Calculated properties

Compound & System & Functional & Remark & Result \\
\hline
amorphous In-Ga-Zn oxide (In:Ga:Zn = 5:1:3) & O atom (bonded to 3 In; to 3 In and 1 Zn without the defect; 3.02 Å from the defect) at interstitial H (charge -1; as a hydroxyl; nearest metals Zn at 2.4 Å, Zn at 2.5 Å, In at 2.5 Å, In at 2.9 Å and In at 3.3 Å) & LAK on r2SCAN geometries & such values missed their lab check; a learned potential made the glass; it may ionize in a larger cell; metals trap two of the electrons, and in HSE06 such forms are almost never as stable as charge +1; includes a lasting rearrangement of the glass & ¹⁷O quadrupolar coupling constant C_Q 4.22 MHz \\
reduced-density amorphous InGaZnO$_{4}$ (ρ = 4.75 g cm⁻³) & O atom (bonded to 2 In and 1 Ga at 1.87 to 2.15 Å), undefected host, quenched structure no. 8 & r2SCAN with semicore states & such values missed their lab check; a learned potential made the glass & ¹⁷O quadrupolar coupling constant C_Q 4.84 MHz \\
amorphous Ga-Zn oxide (Ga:Zn = 5:1) & O atom (bonded to 3 Ga at 1.85 to 1.92 Å), defect-free, quenched sample 1 & r2SCAN with semicore states & such values missed their lab check; a learned potential made the glass & ¹⁷O quadrupolar coupling constant C_Q 6.10 MHz \\
amorphous mixed oxide of indium, gallium and zinc in the atomic proportions 1:1:2 & O atom (bonded to 1 In and 3 Zn; 3.26 Å from the defect) at an O vacancy holding one H (charge -1; as H on metal; the missing O was bonded to 1 In, 1 Ga and 2 Zn; nearest metals In at 1.7 Å, In at 2.1 Å, Zn at 2.2 Å, Ga at 2.7 Å and Zn at 3.2 Å) & LAK on r2SCAN geometries & such values missed their lab check; a learned potential made the glass; metals trap two of the electrons, and in HSE06 such forms are almost never as stable as charge +1; includes a lasting rearrangement of the glass & ¹⁷O quadrupolar coupling constant C_Q -0.90 MHz \\
amorphous In-Zn oxide (In:Zn = 1:1) & O atom (bonded to 3 In and 1 Zn; 3.66 Å from the defect) at an O vacancy holding two H (charge +2; as one H on metal and a hydroxyl; the missing O was bonded to 2 In and 1 Zn; nearest metals Zn at 1.9 Å, In at 2.0 Å, In at 2.3 Å, In at 3.2 Å and In at 3.4 Å) & LAK on r2SCAN geometries & such values missed their lab check; a learned potential made the glass & ¹⁷O quadrupolar coupling constant C_Q -1.60 MHz \\
amorphous In-Ga oxide (In:Ga = 2:1) & O atom (bonded to 1 In and 2 Ga; to 1 In and 3 Ga without the defect; 3.83 Å from the defect) at interstitial H (charge -1; as H on metal; nearest metals In at 1.9 Å, Ga at 2.4 Å, In at 2.6 Å, Ga at 2.9 Å and In at 3.0 Å) & r²SCAN & such values missed their lab check; a learned potential made the glass; usually not the lowest form at this charge & ¹⁷O quadrupolar coupling constant C_Q -2.77 MHz; EFG asymmetry parameter η 0.86 \\
amorphous form of In$_{2}$O$_{3}$ & O atom (bonded to 4 In; 2.70 Å from the defect) at an O vacancy holding two H (charge +2; as one H on metal and a hydroxyl; the missing O was bonded to 4 In; nearest metals In at 2.1 Å, In at 2.5 Å, In at 2.8 Å, In at 2.9 Å and In at 3.5 Å) & HSE06 on r2SCAN geometries & such values missed their lab check; a learned potential made the glass & ¹⁷O quadrupolar coupling constant C_Q -2.54 MHz \\
amorphous In-Ga-Zn oxide (In:Ga:Zn = 1:4:1) & O atom (bonded to 1 In and 2 Ga at 1.83 to 2.02 Å), defect-free, quenched sample 1 & LAK on r2SCAN geometries & such values missed their lab check; a learned potential made the glass & ¹⁷O quadrupolar coupling constant C_Q 4.77 MHz \\
amorphous ternary oxide containing gallium and zinc in a mole ratio of 1 to 1 & O atom (bonded to 4 Ga; to 2 Ga and 1 Zn without the defect; 2.55 Å from the defect) at interstitial H (charge -1; as H on metal; nearest metals Zn at 1.6 Å, Ga at 2.2 Å, Ga at 2.4 Å, Ga at 2.9 Å and Ga at 3.0 Å) & r²SCAN & such values missed their lab check; a learned potential made the glass; usually not the lowest form at this charge; the sign means little, as η is near 1 & ¹⁷O quadrupolar coupling constant C_Q -2.23 MHz; EFG asymmetry parameter η 0.92 \\
amorphous In-Ga-Zn oxide (In:Ga:Zn = 5:1:6) & O atom (bonded to 2 In, 1 Ga and 1 Zn at 1.93 to 2.35 Å), defect-free, quenched sample 1 & r²SCAN & such values missed their lab check; a learned potential made the glass & ¹⁷O quadrupolar coupling constant C_Q 3.36 MHz; EFG asymmetry parameter η 0.40 \\
amorphous ternary oxide containing gallium and zinc in a mole ratio of 2 to 1 & O atom (bonded to 4 Ga; 3.21 Å from the defect) at interstitial H (charge +1; as a hydroxyl; nearest metals Ga at 2.4 Å, Zn at 2.5 Å, Zn at 2.5 Å, Ga at 2.7 Å and Ga at 2.8 Å) & r²SCAN & such values missed their lab check; a learned potential made the glass & ¹⁷O quadrupolar coupling constant C_Q 3.48 MHz; EFG asymmetry parameter η 0.51 \\
amorphous mixed oxide of indium, gallium and zinc in the atomic proportions 10:1:1 & O atom (neighbours Zn at 1.98 Å (which has 5 O), In at 2.19 Å (5 O), In at 2.24 Å (6 O), In at 2.37 Å (6 O); 2.38 Å from the defect) at an O vacancy (charge +2; the missing O was bonded to 2 In and 1 Zn; nearest metals In at 2.1 Å, Zn at 2.2 Å, In at 2.6 Å, In at 3.3 Å and In at 3.4 Å) & r²SCAN & such values missed their lab check; a learned potential made the glass & ¹⁷O quadrupolar coupling constant C_Q 3.66 MHz; EFG asymmetry parameter η 0.83 \\
amorphous mixed oxide of indium, gallium and zinc in the atomic proportions 1:3:6 & O atom (bonded to 3 Ga; 2.87 Å from the defect) at an O vacancy holding one H (charge -1; as H on metal; the missing O was bonded to 2 Ga and 2 Zn; nearest metals Ga at 1.8 Å, Ga at 2.2 Å, Zn at 2.4 Å, Zn at 2.6 Å and Zn at 2.9 Å) & LAK on r2SCAN geometries & such values missed their lab check; a learned potential made the glass; metals trap two of the electrons, and in HSE06 such forms are almost never as stable as charge +1 & ¹⁷O quadrupolar coupling constant C_Q 5.66 MHz \\
amorphous form of Ga$_{2}$O$_{3}$ & O atom (bonded to 4 Ga at 1.86 to 2.13 Å), undefected host, quenched structure no. 1 & LAK on r2SCAN geometries & such values missed their lab check; a learned potential made the glass & ¹⁷O quadrupolar coupling constant C_Q 2.89 MHz \\
amorphous ternary oxide containing indium and gallium in a mole ratio of 3 to 1 & O atom (bonded to 4 In at 2.22 to 2.31 Å), undefected host, quenched structure no. 1 & HSE06 on r2SCAN geometries & such values missed their lab check; a learned potential made the glass & ¹⁷O quadrupolar coupling constant C_Q 1.47 MHz \\
amorphous mixed oxide of indium, gallium and zinc in the atomic proportions 4:1:1 & O atom (bonded to 2 In and 1 Ga; 2.44 Å from the defect) at an O vacancy (charge 0; the missing O was bonded to 3 In and 1 Ga; nearest metals Ga at 1.5 Å, In at 1.8 Å, In at 2.3 Å, In at 2.8 Å and In at 3.8 Å) & r²SCAN & such values missed their lab check; a learned potential made the glass & ¹⁷O quadrupolar coupling constant C_Q 5.19 MHz; EFG asymmetry parameter η 0.47 \\
amorphous mixed oxide of indium, gallium and zinc in the atomic proportions 1:3:2 & O atom (bonded to 1 In and 3 Zn; to 1 In and 2 Ga without the defect; 3.92 Å from the defect) at interstitial H (charge -1; as a hydroxyl; nearest metals Zn at 2.3 Å, Ga at 2.4 Å, Ga at 2.4 Å, In at 2.8 Å and In at 3.2 Å) & LAK on r2SCAN geometries & such values missed their lab check; a learned potential made the glass; metals trap two of the electrons, and in HSE06 such forms are almost never as stable as charge +1; includes a lasting rearrangement of the glass & ¹⁷O quadrupolar coupling constant C_Q -4.14 MHz \\
amorphous mixed oxide of indium, gallium and zinc in the atomic proportions 1:1:4 & O atom (bonded to 4 Zn at 1.93 to 2.02 Å), undefected host, quenched structure no. 1 & HSE06 on r2SCAN geometries & such values missed their lab check; a learned potential made the glass & ¹⁷O quadrupolar coupling constant C_Q -2.73 MHz \\
amorphous mixed oxide of indium, gallium and zinc in the atomic proportions 4:2:3 & O atom (bonded to 2 In and 2 Ga; 3.48 Å from the defect) at an O vacancy holding one H (charge -1; as H on metal; the missing O was bonded to 3 In and 1 Zn; nearest metals In at 2.2 Å, In at 2.2 Å, Zn at 2.3 Å, In at 2.3 Å and Ga at 3.2 Å) & HSE06 on r2SCAN geometries & such values missed their lab check; a learned potential made the glass; it may ionize in a larger cell; metals trap two of the electrons, and in HSE06 such forms are almost never as stable as charge +1 & ¹⁷O quadrupolar coupling constant C_Q 3.64 MHz \\
amorphous mixed oxide of indium, gallium and zinc in the atomic proportions 2:1:3 & O atom (bonded to 1 In and 3 Zn at 2.00 to 2.14 Å), undefected host, quenched structure no. 2 & HSE06 on r2SCAN geometries & such values missed their lab check; a learned potential made the glass; the sign means little, as η is near 1 & ¹⁷O quadrupolar coupling constant C_Q 1.79 MHz \\
amorphous mixed oxide of indium, gallium and zinc in the atomic proportions 2:2:1 & O atom (bonded to 4 In at 2.13 to 2.23 Å), undefected host, quenched structure no. 5 & r²SCAN & such values missed their lab check; a learned potential made the glass & ¹⁷O quadrupolar coupling constant C_Q 2.58 MHz; EFG asymmetry parameter η 0.86 \\
amorphous mixed oxide of indium, gallium and zinc in the atomic proportions 2:1:2 & O atom (bonded to 2 Ga and 1 Zn at 1.81 to 2.01 Å), undefected host, quenched structure no. 1 & r²SCAN & such values missed their lab check; a learned potential made the glass & ¹⁷O quadrupolar coupling constant C_Q -4.83 MHz; EFG asymmetry parameter η 0.59 \\
amorphous mixed oxide of indium, gallium and zinc in the atomic proportions 2:1:1 & O atom (bonded to 1 In and 2 Ga at 1.83 to 2.23 Å), undefected host, quenched structure no. 3 & r²SCAN & such values missed their lab check; a learned potential made the glass & ¹⁷O quadrupolar coupling constant C_Q 5.69 MHz; EFG asymmetry parameter η 0.33 \\
amorphous ternary oxide containing indium and zinc in a mole ratio of 2 to 1 & O atom (bonded to 5 In at 2.22 to 2.62 Å), undefected host, quenched structure no. 1 & r2SCAN with semicore states & such values missed their lab check; a learned potential made the glass & ¹⁷O quadrupolar coupling constant C_Q -1.03 MHz \\
amorphous mixed oxide of indium, gallium and zinc in the atomic proportions 2:3:1 & O atom (bonded to 3 Ga; 3.64 Å from the defect) at an O vacancy holding one H (charge -1; as H on metal; the missing O was bonded to 1 In, 2 Ga and 1 Zn; nearest metals Zn at 1.5 Å, Ga at 1.8 Å, Ga at 2.1 Å, Zn at 2.6 Å and In at 3.6 Å) & HSE06 on r2SCAN geometries & such values missed their lab check; a learned potential made the glass; metals trap two of the electrons, and in HSE06 such forms are almost never as stable as charge +1 & ¹⁷O quadrupolar coupling constant C_Q 5.17 MHz \\
amorphous mixed oxide of indium, gallium and zinc in the atomic proportions 3:1:2 & O atom (bonded to 3 In and 1 Zn; 2.54 Å from the defect) at interstitial H (charge -1; as H on metal; nearest metals Ga at 1.8 Å, In at 1.8 Å, Zn at 2.9 Å, In at 3.0 Å and In at 3.3 Å) & r²SCAN & such values missed their lab check; a learned potential made the glass; usually not the lowest form at this charge & ¹⁷O quadrupolar coupling constant C_Q 2.18 MHz; EFG asymmetry parameter η 0.69 \\